Relaxed structures from a DFT study of the ligand transfer O* + Htfac → O-H* + tfac* (tfac = trifluoroacetylacetonate), which hands tfac to a top Zr atom (originally bonded to 6 O) on bare monoclinic ZrO2(-111)

They can include metastable forms and reference structures, such as a clean host or a free molecule. Learned potentials proposed many of the starting structures, and made any amorphous part.

A slab (C5F3H5O74Zr36), relaxed in r2SCAN+rVV10 with the first 36 atoms held:
123
Lattice="11.9703 0 0 -4.9808 11.1149 0 0 0 27.5" pbc="T T F"
O 8.003 3.232 6
O 2.352 6.937 6
O -3.298 10.642 6
O 10.682 0.442 6.446
O 5.031 4.147 6.446
O -0.619 7.852 6.446
O 4.436 0.532 6.537
O -1.214 4.237 6.537
O 5.106 7.942 6.537
O 8.232 0.659 6.926
Zr 9.528 2.347 6.899
O 2.582 4.364 6.926
Zr 3.877 6.052 6.899
O -3.069 8.069 6.926
Zr -1.773 9.757 6.899
O 1.8 2.027 7.142
O 8.12 5.732 7.142
O 2.47 9.437 7.142
Zr 3.832 2.599 7.155
Zr -1.819 6.304 7.155
Zr 4.501 10.009 7.155
Zr 6.307 0.128 7.431
Zr 0.589 0.353 7.428
Zr 0.657 3.833 7.431
Zr 6.909 4.058 7.428
Zr 6.976 7.538 7.431
Zr 1.258 7.763 7.428
O 5.876 2.143 7.948
O 0.226 5.848 7.948
O 6.546 9.553 7.948
O -0.562 2.257 8.149
O 5.758 5.962 8.149
O 0.108 9.667 8.149
O 8.593 3.098 8.498
O 2.943 6.803 8.498
O -2.708 10.508 8.498
O 3.774 2.952 9.139
O -1.875 6.671 9.139
O 4.447 10.372 9.135
O 6.691 0.217 9.509
O 1.044 3.916 9.51
O 7.365 7.625 9.512
O 0.243 0.302 9.739
O 6.563 4.009 9.736
O 0.911 7.714 9.738
Zr 5.538 2.064 10.049
Zr -0.112 5.776 10.046
Zr 6.216 9.48 10.061
O 4.245 0.472 10.207
O -1.402 4.179 10.187
O 4.923 7.88 10.201
Zr -0.278 2.289 10.285
Zr 6.044 5.995 10.286
Zr 0.393 9.704 10.289
Zr 8.618 3.616 10.513
Zr 2.97 7.312 10.512
Zr -2.688 11.004 10.53
O 9.744 1.729 10.615
O 4.088 5.422 10.597
O -1.555 9.131 10.612
Zr 8.456 0.127 10.753
Zr 2.799 3.832 10.753
Zr -2.858 7.544 10.767
O 1.778 1.882 11.081
O 8.102 5.603 11.072
O 2.455 9.302 11.065
O 7.296 1.983 11.293
O 1.645 5.683 11.291
O -3.999 9.388 11.312
O 4.566 2.942 11.671
O -1.093 6.637 11.669
O 5.216 10.348 11.657
O -0.238 2.846 12.299
O 6.064 6.487 12.307
O 0.44 10.242 12.301
O 3.266 7.336 12.643
O 8.904 3.654 12.652
O -2.394 11.044 12.693
O 8.126 0.065 12.863
O 2.461 3.759 12.852
O -3.194 7.47 12.877
Zr 1.43 1.837 13.36
Zr 7.674 2.081 13.368
Zr 7.754 5.556 13.383
Zr 2.04 5.769 13.37
Zr 2.116 9.247 13.356
Zr -3.595 9.47 13.442
O 0.202 0.179 13.564
Zr -1.124 7.011 13.645
O 0.908 7.573 13.637
Zr 4.502 3.308 13.65
O 6.54 3.884 13.669
Zr 5.161 10.717 13.657
O 6.402 8.948 13.826
O 5.761 1.552 13.918
Zr -1.19 3.574 13.886
O 0.13 5.238 13.925
Zr 5.13 7.265 13.889
Zr -0.49 10.96 13.916
O -1.627 9.034 14.19
O 9.523 1.705 14.296
O 3.898 5.364 14.281
O 3.295 1.773 14.356
O -2.337 5.456 14.367
O 3.971 9.146 14.35
O 0.293 2.62 14.818
O 6.657 6.391 14.81
O 1.052 10.075 14.795
H 6.685 10.037 15.829
O -3.786 9.664 15.86
O 5.932 10.691 16.054
H 9.879 1.833 16.484
F -1.114 11.017 16.467
C -3.407 10.476 16.75
C 11.422 0.483 16.863
C 0.773 0.373 17.276
C 10.48 1.506 17.337
F -1.588 9.053 17.276
C -1.968 10.318 17.266
H -0.97 2.339 17.8
H 1.168 1.075 17.992
H 9.797 1.05 18.061
F -1.827 10.821 18.497

A slab (C5F3H5O74Zr36), relaxed in r2SCAN+rVV10 with the first 36 atoms held:
123
Lattice="11.9703 0 0 -4.9808 11.1149 0 0 0 27.5" pbc="T T F"
O 8.003 3.232 6
O 2.352 6.937 6
O -3.298 10.642 6
O 10.682 0.442 6.446
O 5.031 4.147 6.446
O -0.619 7.852 6.446
O 4.436 0.532 6.537
O -1.214 4.237 6.537
O 5.106 7.942 6.537
O 8.232 0.659 6.926
Zr 9.528 2.347 6.899
O 2.582 4.364 6.926
Zr 3.877 6.052 6.899
O -3.069 8.069 6.926
Zr -1.773 9.757 6.899
O 1.8 2.027 7.142
O 8.12 5.732 7.142
O 2.47 9.437 7.142
Zr 3.832 2.599 7.155
Zr -1.819 6.304 7.155
Zr 4.501 10.009 7.155
Zr 6.307 0.128 7.431
Zr 0.589 0.353 7.428
Zr 0.657 3.833 7.431
Zr 6.909 4.058 7.428
Zr 6.976 7.538 7.431
Zr 1.258 7.763 7.428
O 5.876 2.143 7.948
O 0.226 5.848 7.948
O 6.546 9.553 7.948
O -0.562 2.257 8.149
O 5.758 5.962 8.149
O 0.108 9.667 8.149
O 8.593 3.098 8.498
O 2.943 6.803 8.498
O -2.708 10.508 8.498
O 3.781 2.97 9.134
O -1.872 6.666 9.138
O 4.446 10.38 9.138
O 6.698 0.219 9.513
O 1.043 3.923 9.51
O 7.366 7.625 9.507
O 0.24 0.305 9.739
O 6.562 4.007 9.741
O 0.912 7.717 9.736
Zr -0.111 5.771 10.049
Zr 6.208 9.481 10.045
Zr 5.547 2.07 10.061
O 4.25 0.469 10.176
O -1.406 4.179 10.196
O 4.914 7.885 10.169
Zr -0.278 2.297 10.291
Zr 6.043 5.997 10.284
Zr 0.393 9.706 10.285
Zr 8.614 3.598 10.527
Zr 2.969 7.324 10.512
Zr -2.679 11.021 10.512
O 9.746 1.724 10.617
O 4.1 5.431 10.631
O -1.555 9.13 10.611
Zr 8.444 0.137 10.767
Zr 2.806 3.83 10.752
Zr -2.85 7.541 10.751
O 1.782 1.895 11.063
O 8.102 5.593 11.071
O 2.449 9.309 11.072
O 7.303 1.982 11.316
O 1.647 5.691 11.29
O -4.002 9.389 11.291
O 4.529 2.899 11.662
O -1.088 6.638 11.673
O 5.223 10.335 11.666
O -0.228 2.847 12.301
O 6.101 6.602 12.282
O 0.433 10.254 12.302
O 3.261 7.364 12.649
O -2.376 11.048 12.64
O 8.923 3.651 12.691
O 8.106 0.07 12.874
O 2.477 3.778 12.862
O -3.18 7.47 12.854
Zr 1.453 1.842 13.348
Zr 7.755 5.554 13.339
Zr 7.716 2.084 13.432
O 6.496 3.914 13.441
Zr 2.024 5.793 13.361
Zr 2.112 9.272 13.375
Zr -3.603 9.482 13.368
O 0.242 0.171 13.614
O 0.887 7.6 13.633
Zr 5.199 10.723 13.64
Zr 4.497 3.327 13.656
Zr -1.146 7.017 13.651
O 5.783 1.576 13.945
Zr -1.157 3.553 13.925
O 0.115 5.266 13.933
Zr 5.14 7.291 13.878
O 6.461 8.954 13.946
Zr -0.507 10.985 13.897
O 9.672 1.612 14.182
O 3.314 1.737 14.332
O 3.875 5.415 14.291
O -1.738 9.084 14.274
O -2.357 5.48 14.369
O 3.986 9.167 14.361
O 0.389 2.664 14.793
O 6.616 6.315 14.798
O 1.01 10.087 14.808
H 6.095 2.844 15.803
O 7.735 2.888 15.811
O 5.24 3.311 16.051
F 10.244 3.501 16.455
H 3.929 5.508 16.536
C 7.874 3.74 16.719
C 5.532 4.256 16.933
C 9.289 3.998 17.267
C 6.834 4.447 17.337
C 4.374 5.024 17.413
F 9.533 5.291 17.462
H 3.618 4.344 17.811
H 7.057 5.201 18.075
H 4.659 5.759 18.16
F 9.42 3.369 18.446

A slab (C5F3H5O74Zr36), relaxed in r2SCAN+rVV10 with the first 36 atoms held:
123
Lattice="11.9703 0 0 -4.9808 11.1149 0 0 0 27.5" pbc="T T F"
O 8.003 3.232 6
O 2.352 6.937 6
O -3.298 10.642 6
O 10.682 0.442 6.446
O 5.031 4.147 6.446
O -0.619 7.852 6.446
O 4.436 0.532 6.537
O -1.214 4.237 6.537
O 5.106 7.942 6.537
O 8.232 0.659 6.926
Zr 9.528 2.347 6.899
O 2.582 4.364 6.926
Zr 3.877 6.052 6.899
O -3.069 8.069 6.926
Zr -1.773 9.757 6.899
O 1.8 2.027 7.142
O 8.12 5.732 7.142
O 2.47 9.437 7.142
Zr 3.832 2.599 7.155
Zr -1.819 6.304 7.155
Zr 4.501 10.009 7.155
Zr 6.307 0.128 7.431
Zr 0.589 0.353 7.428
Zr 0.657 3.833 7.431
Zr 6.909 4.058 7.428
Zr 6.976 7.538 7.431
Zr 1.258 7.763 7.428
O 5.876 2.143 7.948
O 0.226 5.848 7.948
O 6.546 9.553 7.948
O -0.562 2.257 8.149
O 5.758 5.962 8.149
O 0.108 9.667 8.149
O 8.593 3.098 8.498
O 2.943 6.803 8.498
O -2.708 10.508 8.498
O 3.772 2.944 9.141
O -1.878 6.663 9.141
O 4.44 10.356 9.135
O 6.688 0.213 9.508
O 1.043 3.915 9.512
O 7.362 7.622 9.514
O 0.243 0.301 9.737
O 6.564 4.008 9.736
O 0.911 7.71 9.737
Zr 5.537 2.062 10.05
Zr -0.113 5.775 10.049
Zr 6.216 9.479 10.061
O 4.248 0.47 10.224
O -1.397 4.179 10.209
O 4.928 7.878 10.236
Zr -0.277 2.287 10.288
Zr 6.043 5.99 10.287
Zr 0.393 9.699 10.285
Zr 8.617 3.612 10.512
Zr 2.967 7.304 10.514
Zr -2.691 11.001 10.529
O 9.734 1.731 10.589
O 4.08 5.419 10.579
O -1.557 9.13 10.602
Zr 8.455 0.128 10.752
Zr 2.798 3.825 10.759
Zr -2.857 7.544 10.772
O 1.78 1.879 11.081
O 8.103 5.605 11.077
O 2.451 9.296 11.07
O 7.294 1.976 11.293
O 1.644 5.677 11.299
O -3.999 9.386 11.311
O 5.23 10.391 11.645
O 4.577 2.955 11.674
O -1.086 6.652 11.672
O -0.261 2.777 12.314
O 6.034 6.396 12.323
O 0.43 10.208 12.307
O 8.883 3.646 12.642
O 3.254 7.334 12.652
O -2.419 11.033 12.688
O 8.119 0.047 12.862
O 2.462 3.743 12.861
O -3.198 7.458 12.884
Zr 1.428 1.825 13.381
Zr 7.677 2.073 13.37
Zr 7.757 5.532 13.377
Zr 2.033 5.755 13.38
Zr 2.103 9.235 13.36
Zr -3.609 9.463 13.454
Zr 5.155 10.704 13.649
O 0.211 0.148 13.694
Zr 4.508 3.289 13.659
O 6.548 3.871 13.74
Zr -1.132 6.994 13.652
O 0.904 7.564 13.671
O 6.356 8.913 13.687
O 5.755 1.531 13.875
Zr -1.197 3.536 13.907
O 0.118 5.226 13.898
Zr 5.125 7.246 13.882
Zr -0.506 10.943 13.903
O -1.64 9.043 14.196
O 9.529 1.695 14.268
O -2.338 5.421 14.344
O 3.893 5.355 14.293
O 3.308 1.742 14.367
O 3.955 9.143 14.378
O 0.328 2.647 14.814
O 6.693 6.439 14.82
O 1.041 10.081 14.812
O -3.975 9.384 15.848
H 6.768 10.528 15.836
O 5.813 10.721 16.064
F -2.529 7.237 16.502
H 3.309 9.975 16.568
C 7.49 8.593 16.675
C 5.379 9.768 16.887
C 6.191 8.708 17.215
C 8.413 7.527 17.291
C 4.017 9.985 17.404
F 7.774 6.405 17.614
H 5.842 7.967 17.917
H 3.959 10.972 17.867
H 3.739 9.219 18.123
F -3.058 8.053 18.435
